Calculated properties

Task: estimate the DFT-r2SCAN result for Tm<sub>3</sub>Co<sub>11</sub>B<sub>4</sub> (space group P6/mmm).
Answer: average Bader charge of Tm 1.58 e, average Bader charge of Co -0.25 e and average Bader charge of B -0.49 e

Task: estimate the DFT-r2SCAN result for CaCe2S2F4 (space group I4/mmm).
Answer: average Bader charge of Ca 1.70 e, average Bader charge of Ce 2.06 e, average Bader charge of S -1.24 e and average Bader charge of F -0.84 e

Q: What does DFT-r2SCAN give for YPt<sub>4</sub>Ag (space group F-43m)?
A: The average Bader charge of Y is 1.89 e, the average Bader charge of Pt is -0.50 e and the average Bader charge of Ag is 0.13 e.

Task: estimate the DFT-r2SCAN result for LaZn<sub>2</sub>GaGe (space group P4/nmm).
Answer: average Bader charge of La 1.49 e, average Bader charge of Zn -0.07 e, average Bader charge of Ga -0.38 e and average Bader charge of Ge -0.97 e

Task: estimate the DFT-r2SCAN result for Zr<sub>2</sub>IrAs (space group P2<sub>1</sub>/m).
Answer: average Bader charge of Zr 1.68 e, average Bader charge of Ir -2.06 e and average Bader charge of As -1.30 e

Task: estimate the r2SCAN+rVV10 result for TlAuPuTe<sub>3</sub> (space group Cmcm).
Answer: average Bader charge of Tl 0.51 e, average Bader charge of Au -0.43 e, average Bader charge of Pu 1.57 e and average Bader charge of Te -0.55 e

Task: estimate the DFT-r2SCAN result for LaTaRu (space group P4/nmm).
Answer: average Bader charge of La 1.12 e, average Bader charge of Ta 0.86 e and average Bader charge of Ru -1.98 e

Q: What does DFT-r2SCAN give for MoPt2-type CrNi<sub>2</sub>?
A: The average Bader charge of Cr is 0.73 e and the average Bader charge of Ni is -0.36 e.

Task: estimate the DFT-r2SCAN result for Sc<sub>4</sub>MgRh<sub>2</sub>Pd (space group R-3m).
Answer: average Bader charge of Sc 1.49 e, average Bader charge of Mg 1.29 e, average Bader charge of Rh -2.81 e and average Bader charge of Pd -1.64 e

Task: estimate the DFT-r2SCAN result for ScFe<sub>2</sub>Si<sub>2</sub> (space group Pbcm).
Answer: average Bader charge of Sc 1.56 e, average Bader charge of Fe -0.36 e and average Bader charge of Si -0.42 e

Task: estimate the DFT-r2SCAN result for Sr4PdGa3 (space group Pmm2).
Answer: average Bader charge of Sr 1.28 e, average Bader charge of Pd -1.53 e and average Bader charge of Ga -1.20 e

Q: What does DFT-r2SCAN give for Nb<sub>6</sub>VSn (space group Cmmm)?
A: The average Bader charge of Nb is 0.12 e, the average Bader charge of V is 0.22 e and the average Bader charge of Sn is -0.96 e.

Q: What does DFT-r2SCAN give for CaPd2F8 (space group C2/m)?
A: The average Bader charge of Ca is 1.72 e, the average Bader charge of Pd is 1.63 e and the average Bader charge of F is -0.62 e.

Task: estimate the DFT-r2SCAN result for Y2AgSe (space group Cmcm).
Answer: average Bader charge of Y 1.66 e, average Bader charge of Ag -1.68 e and average Bader charge of Se -1.65 e

Q: What does DFT-r2SCAN give for SrCu<sub>4</sub>Ga<sub>4</sub> (space group I4/m)?
A: The average Bader charge of Sr is 1.44 e, the average Bader charge of Cu is -0.39 e and the average Bader charge of Ga is 0.02 e.

Task: estimate the DFT-r2SCAN result for BaZnAsO (space group P-3m1).
Answer: average Bader charge of Ba 1.45 e, average Bader charge of Zn 0.63 e, average Bader charge of As -0.69 e and average Bader charge of O -1.40 e

Q: What does r2SCAN+U give for KFeF<sub>3</sub> (space group Cmmm)?
A: The average Bader charge of K is 0.90 e, the average Bader charge of Fe is 1.59 e and the average Bader charge of F is -0.83 e.

Task: estimate the DFT-r2SCAN result for Sr<sub>4</sub>Mg<sub>3</sub>Ga (space group P4/mmm).
Answer: average Bader charge of Sr 1.17 e, average Bader charge of Mg -1.03 e and average Bader charge of Ga -1.58 e

Q: What does DFT-r2SCAN give for Y<sub>2</sub>Cu<sub>7</sub>In<sub>3</sub> (space group P2/m)?
A: The average Bader charge of Y is 1.69 e, the average Bader charge of Cu is -0.39 e and the average Bader charge of In is -0.22 e.

Q: What does r2SCAN+U give for Ba2Mn(AsO4)2 (space group P21/c)?
A: The average Bader charge of Ba is 1.68 e, the average Bader charge of Mn is 1.57 e, the average Bader charge of As is 2.78 e and the average Bader charge of O is -1.31 e.

Task: estimate the r2SCAN+U+rVV10 result for Sr<sub>3</sub>VBr<sub>8</sub> (space group C222).
Answer: average Bader charge of Sr 1.59 e, average Bader charge of V 1.36 e and average Bader charge of Br -0.76 e

Q: What does r2SCAN+U give for Sr<sub>3</sub>FeSn<sub>2</sub>O<sub>9</sub> (space group P-3m1)?
A: The average Bader charge of Sr is 1.64 e, the average Bader charge of Fe is 2.01 e, the average Bader charge of Sn is 2.60 e and the average Bader charge of O is -1.35 e.

Task: estimate the r2SCAN+rVV10 result for YGaTe3 (space group Ama2).
Answer: average Bader charge of Y 1.86 e, average Bader charge of Ga 0.70 e and average Bader charge of Te -0.85 e

Task: estimate the DFT-r2SCAN result for GaHfS (space group P4/nmm).
Answer: average Bader charge of Ga -0.54 e, average Bader charge of Hf 1.81 e and average Bader charge of S -1.27 e